Calculations on Mg3ScLa4 (P4/mmm) with r2SCAN yield a width of hyperbolic range of 0.00 eV and a mean interband ε2 from 800 to 2500 nm of 38.

Calculations on Ga3AuY4 (Pmm2) with r2SCAN yield a calculated band gap with spin-orbit coupling of 0.00 eV.